First-principles data

ZrH2As2O6 [P-3m1] was studied in hybrid DFT (HSE06), where its calculated energy gap equals 6.07 eV.